We ran PBE0-D3(BJ) on gaseous La(NHtBu)3 and found that its d_La-N (central atom-ligand bond) is 2.284 Å, its intrinsic atomic orbital partial charge on the central lanthanum is 1.10 e and its Bader charge of the central La atom is 2.03 e.